| crystal | case | functional | remark | result |
|---|---|---|---|---|
| a vacancy of Te in free-standing monolayer 2H-MoTe2 | - | DFT-HSE06 | not checked against measurements | neutral defect formation energy relative to bulk Te 2.63 eV; energy of formation when neutral, molybdenum-rich environment 2.13 eV; energy of formation when neutral, tellurium-rich environment 2.63 eV |
| sapphire (Al<sub>2</sub>O<sub>3</sub>) | Al-site Ir (Ir<sub>Al</sub>), most favourable atomic arrangement for each defect charge | DFT-r2SCAN | not checked against measurements | (+2/+1) level relative to the valence band maximum 0.58 eV; pressure dependence of the (+2/+1) level above E<sub>V</sub>, d(E<sub>T</sub> − E<sub>V</sub>)/dP -9 meV/GPa; pressure derivative of the (+2/+1) level depth below the conduction-band minimum 58 meV/GPa |
| gas-phase reaction MoOCl4 + B(OH)(OSiH3)2 → Mo(OB(OSiH3)2)(OH)Cl4 | second reactant: a molecular model of boron's hydroxyl; surface modeled: silica | transition-state theory with Eckart tunneling on PBE0-D3(BJ)//ωB97X-D3(BJ) (ωB97X-V for some structures) | not checked against measurements | log₁₀ of the second-order rate constant (cm³ molecule⁻¹ s⁻¹) in the infinite-pressure limit at 100 °C -30.7; log₁₀ of the second-order rate constant (cm³ molecule⁻¹ s⁻¹) in the infinite-pressure limit at 200 °C -27.7; log₁₀ of the second-order rate constant (cm³ molecule⁻¹ s⁻¹) in the infinite-pressure limit at 300 °C -25.6; log₁₀ of the second-order rate constant (cm³ molecule⁻¹ s⁻¹) in the infinite-pressure limit at 400 °C -24.2 |
| a-In–Ga–Zn–O with cation ratio In:Ga:Zn = 5:1:3 | 24 Zn atoms, sample 3, generated by quenching, no defect introduced | r2SCAN with semicore states | such values missed their lab check; a learned potential made the glass | average absolute nuclear quadrupole coupling constant C_Q of ⁶⁷Zn across all sites 20.2 MHz; ⟨abs(C_Q)⟩ of ⁶⁷Zn over the 20 sites with 4 Zn–O bonds each 21.0 MHz; ⟨abs(C_Q)⟩ of ⁶⁷Zn over the 4 sites with 5 Zn–O bonds each 16.2 MHz |
| TaN-capped bcc W(110), thin cap generated by melt-quench | overlayer of 44 atoms/nm², configurational average (n = 2), 114 Å² surface supercell | DFT-r2SCAN | a learned potential made the layer | mean W-N bond length at the interface with the substrate, added-atom bonds only 2.14 Å; mean W-Ta bond length at the interface with the substrate, added-atom bonds only 3.01 Å |
| asymmetric Σ17 GB (1 -5 5)∥(-7 -1 1) in bcc Mo, θ = 61.9°, with C on an interstitial site | rank 20 among 64 sites, lowest MLIP energy first, solute density 0.71 nm⁻² | DFT-PBEsol | not checked against measurements | segregation energy E<sub>seg</sub>, referenced to the lowest-energy site in bulk Mo (negative means segregation is favorable) -1.43 eV |
| initially bare anatase TiO2(101), after replacing 0.9 O per nm² by 2 Cl each | reaction O(surface) + 2 HCl(g) → 2 Cl(surface) + H2O(g), 1.16 nm² cell | HSE06//r2SCAN+rVV10 | not checked against measurements | cumulative average reaction energy up to this coverage, starting from zero -0.71 eV |
| amorphous GaZnO_x (Ga/Zn = 1/2) | O atom (neighbours Ga at 1.82 Å (which has 4 O), Zn at 2.00 Å (4 O), Zn at 2.09 Å (5 O), Ga at 2.14 Å (5 O); 3.15 Å from the defect) at an O vacancy holding two H (charge 0; as two H on metals; the missing O was bonded to 2 Ga and 1 Zn; nearest metals Ga at 1.8 Å, Zn at 2.0 Å, Zn at 2.5 Å, Zn at 2.6 Å and Zn at 3.5 Å) | LAK on r2SCAN geometries | such values missed their lab check; a learned potential made the glass; includes a lasting rearrangement of the glass | NQCC C_Q for ¹⁷O -2.84 MHz; quadrupolar asymmetry parameter η<sub>Q</sub> 0.20 |
| gas-phase dissociative ionization e⁻ + Ga(EtCp)Me2 → Ga(EtCp)Me⁺ + CH3 + 2 e⁻ | - | B2GP-PLYP-D3(BJ)//ωB97X-D3(BJ) | not checked against measurements | thermochemical reaction threshold ΔE(0 K) 8.29 eV |
| gas-phase ion-pair formation e⁻ + HfCp2Me2 → HfCpMe2⁺ + Cp⁻ + e⁻ | - | B2GP-PLYP-D3(BJ)//ωB97X-D3(BJ) | not checked against measurements | thermochemical reaction threshold ΔE(0 K) 8.77 eV |
| gaseous Nb(NH2)3 | name: triamidoniobium | binary-encounter-Bethe (BEB) theory on Hartree-Fock orbitals with an ωB97M-V threshold | not checked against measurements; Hartree-Fock's electronic state may differ from DFT's | peak total electron-impact ionisation cross-section 13.3 Å²; electron energy at which the ionization cross section peaks 74 eV |
| CH adlayer on the Si/Ti-terminated Ti<sub>5</sub>Si<sub>3</sub>(0001) surface | periodic surface cell of 1.44 square nanometres | rev-vdW-DF2 | not checked against measurements; the program warned about an electronic state | mean formation energy per adsorbate at 0.7 per nm², against CH<sub>4</sub>(g) and H<sub>2</sub>(g) 0.30 eV; mean formation energy per adsorbate at 2.8 per nm², against CH<sub>4</sub>(g) and H<sub>2</sub>(g) 0.49 eV; mean formation energy per adsorbate at 4.2 per nm², against CH<sub>4</sub>(g) and H<sub>2</sub>(g) 0.68 eV; mean formation energy per adsorbate at 6.3 per nm², against CH<sub>4</sub>(g) and H<sub>2</sub>(g) 0.88 eV; mean formation energy per adsorbate at 8.3 per nm², against CH<sub>4</sub>(g) and H<sub>2</sub>(g) 1.07 eV |